DFT results

CuGa2RhS5 (R3m) by r2SCAN+rVV10 => net magnetic moment 0.00 μB per atom
VCoAl2 (P4/mmm) by r2SCAN => largest atomic moment 0.50 μB, magnetisation 0.00 T, size of the spin polarisation at Fermi level 0.00 %, lead of parallel spins over the best other order -5 meV per magnetic atom
Sr2Al2O5 (C2/c) by r2SCAN => formation energy -3.22 eV per atom
Cu3InAlBi3 (P-1), no spin by r2SCAN+rVV10 => density 8.99 g/cm³, cohesive energy 3.38 eV/atom, states at Fermi level 0.278 per eV per atom
Ba3MgMn6Cu2As6Te2 (P3m1) by r2SCAN => largest atomic moment 4.10 μB, magnetisation 0.00 T, lead of parallel spins over the best other order -273 meV per magnetic atom
Li2B3ON3 (Pmm2) by HSE06 => calculated band gap 1.57 eV
Cs4CI3 (Cmmm) by r2SCAN => volume 48.6 Å³ per atom
Y2Fe2C (R-3m) by r2SCAN => largest atomic moment 2.18 μB, magnetisation 0.00 T, size of the spin polarisation at Fermi level 0.00 %, lead of parallel spins over the best other order -13 meV per magnetic atom
Cr2SnSe5 (Cmc2_1) by PET-OMat, harmonic, on a structure that the potential relaxed and DFT didn't => lowest optical phonon at Γ (negative if imaginary) by a learned potential 33 cm⁻¹, highest phonon at Γ without the LO shift by a learned potential 262 cm⁻¹, lowest phonon among the waves that double the cell (negative if imaginary) by a learned potential 23 cm⁻¹, most imaginary phonon (negative, or 0 if there is none) by a learned potential 0 cm⁻¹, top of the phonon spectrum by a learned potential 262 cm⁻¹, mean phonon frequency by a learned potential 147 cm⁻¹
BaTi(BO3)2 (P-31c) by r2SCAN+rVV10 => density 4.21 g/cm³, energy above competing phases 13 meV/atom, cohesive energy 6.78 eV/atom
GaHfSbO6 (P2_1/c) by r2SCAN+rVV10 => volume 11.0 Å³ per atom
Ti2VRu6SnGe2 (I4/mmm) by PBEsol => formation energy -0.54 eV per atom